Simulation summary

A15 niobium-germanium, Rh_{Ge} defect, doped with 25% rhodium
functional: HSE12s
density of states within about 0.4 eV of the Fermi energy: 0.780 states/eV per atom

MoCoNi2 in I4/mmm
functional: HSE06
density of states within about 0.4 eV of the Fermi energy: 0.601 states/eV per atom

monoclinic ordered Hf0.5Ti0.5Nb2Ga3 in C2/m, #12
functional: r2SCAN
density of states within about 0.4 eV of the Fermi energy: 0.442 states/eV per atom
formation energy referenced to the Cmmm phases of TiNb2Ga3 and HfNb2Ga3: 6.855 meV/atom

orthorhombic In2IrSr in Cmcm, #63
functional: HSE06
density of states within about 0.4 eV of the Fermi energy: 0.407 states/eV per atom

Pd2AuZn3 in P4/mmm
functional: r2SCAN-L
density of states within about 0.4 eV of the Fermi energy: 0.301 states/eV per atom

ZrRh2Cu in Fm-3m, neutral Zr-on-Cu antisite, 32-atom cell
functional: optB86b-vdW
density of states within about 0.4 eV of the Fermi energy: 0.470 states/eV per atom

cubic In2Y6CO in Fm-3m, #225, neutral In_{i} defect, 30-atom supercell
functional: r2SCAN
density of states within about 0.4 eV of the Fermi energy: 0.467 states/eV per atom

Mo3Ir in Pm-3n, Pt substituting for Ir, 1 in 8
functional: LDA
density of states within about 0.4 eV of the Fermi energy: 1.095 states/eV per atom

cubic CuMoTi2 in Fm-3m, #225
functional: r2SCAN
density of states within about 0.4 eV of the Fermi energy: 0.773 states/eV per atom

rhombohedral V3TaTi4C4 in R3m, #160, Mg_{Ti} defect (site 2 of 2), 1 out of 8
functional: HSE06
density of states within about 0.4 eV of the Fermi energy: 0.490 states/eV per atom

ScCu4Al in F-43m, Si substituting for Al, 1 in 4
functional: r2SCAN+SOC
density of states within about 0.4 eV of the Fermi energy: 0.261 states/eV per atom

MgTi3Co4 in R-3m
functional: r2SCAN
remark: doubtful
density of states within about 0.4 eV of the Fermi energy: 0.379 states/eV per atom
spin polarization around the Fermi energy: 66.47 %
largest atomic spin magnetic moment: 1.179 Bohr magnetons

tetragonal Cu9Pd2Pt in P4/mmm, #123, neutral Va_{Cu} defect (site 4 of 4), 48-atom supercell
functional: BEEF-vdW
density of states within about 0.4 eV of the Fermi energy: 0.381 states/eV per atom

monoclinic Mo2Ta2SSe6I in Cm, #8, long dopant–dopant distance
functional: HSE03
remark: doubtful: the average over energy may be far from the value at the Fermi level itself, and can even change the other way
density of states within about 0.4 eV of the Fermi energy: 0.303 states/eV per atom

orthorhombic Rh3MgB in Amm2, #38, neutral B_{i} defect, 30-atom supercell
functional: PBEsol
density of states within about 0.4 eV of the Fermi energy: 0.587 states/eV per atom

orthorhombic TlHg2WF6 in Immm, #71, Cl_{F} defect (site 1 of 2), 1 out of 18
functional: r2SCAN+SOC
density of states within about 0.4 eV of the Fermi energy: 0.576 states/eV per atom

tetragonal SnIn3Ni4Cu8 in I4mm, #107
functional: HISS
density of states within about 0.4 eV of the Fermi energy: 0.293 states/eV per atom

monoclinic Ta7Se12 in C2/m, #12, Br_{Se} defect (site 2 of 4), 1 out of 24
functional: r2SCAN+SOC
density of states within about 0.4 eV of the Fermi energy: 0.427 states/eV per atom

orthorhombic W2MgO6 in Pmn21, #31, Li_{Mg} defect, 1 out of 4
functional: r2SCAN
density of states within about 0.4 eV of the Fermi energy: 0.296 states/eV per atom

LaAg3Zn2 in P63/mmc
functional: PBEsol
density of states within about 0.4 eV of the Fermi energy: 0.479 states/eV per atom
G_VRH: 21.12 GPa
Hill-averaged Young's modulus: 58.23 GPa
C11: 127.5 GPa
C12: 85.35 GPa
C13: 57.44 GPa

orthorhombic Zn5Sc6Si in Cmmm, #65
functional: vdW-DF-cx
density of states within about 0.4 eV of the Fermi energy: 0.730 states/eV per atom

monoclinic W3Ta2S5Se5 in Cm, #8, neutral S_{Se} defect (site 1 of 5), 30-atom supercell
functional: HSE06+D3(BJ)
density of states within about 0.4 eV of the Fermi energy: 0.160 states/eV per atom

orthorhombic Cu5Pd5Y2 in Pmmm, #47, Ni_{Pd} defect (next to 4 Cu, 5 Pd and 3 Y), 1 out of 10
functional: r2SCAN
density of states within about 0.4 eV of the Fermi energy: 0.336 states/eV per atom

tetragonal Rh5FeSc2B2 in P4/mbm, #127, Zr_{Sc} defect, 1 out of 8
functional: PBEsol
density of states within about 0.4 eV of the Fermi energy: 0.486 states/eV per atom
spin polarization around the Fermi energy: -21.67 %
net spin magnetization integrated over the cell: 16.6 Bohr magnetons
largest atomic spin magnetic moment: 3.190 Bohr magnetons

hexagonal Al5W in P6322, #182, Ru_{Al} defect (site 1 of 3), 1 out of 40
functional: AM05
density of states within about 0.4 eV of the Fermi energy: 0.300 states/eV per atom

tetragonal AgPd5P in P4/mmm, #123
functional: r2SCAN+SOC
density of states within about 0.4 eV of the Fermi energy: 0.474 states/eV per atom

cubic PdFe4Nb in F-43m, #216, neutral Nb_{Pd} defect, 24-atom supercell
functional: HISS
density of states within about 0.4 eV of the Fermi energy: 0.499 states/eV per atom
spin polarization around the Fermi energy: -16.45 %
net spin magnetization integrated over the cell: 37.44 Bohr magnetons
largest atomic spin magnetic moment: 3.067 Bohr magnetons

NiAl6 in R-3
functional: LDA
density of states within about 0.4 eV of the Fermi energy: 0.389 states/eV per atom

tetragonal ZnPd2LaMg in I-4m2, #119
functional: HSE06
density of states within about 0.4 eV of the Fermi energy: 0.415 states/eV per atom

tetragonal NiRu2Mo in P4/mmm, #123, Zn_{Ni} defect, 1 out of 8
functional: HISS
density of states within about 0.4 eV of the Fermi energy: 0.444 states/eV per atom

rhombohedral copper indium telluride in R3m, #160, neutral In_{Cu} defect, 28-atom supercell
functional: HSE06
density of states within about 0.4 eV of the Fermi energy: 0.239 states/eV per atom

Pd2In3 in P-3m1, Y substituting for Pd, 5.56% Y
functional: r2SCAN+rVV10
density of states within about 0.4 eV of the Fermi energy: 0.306 states/eV per atom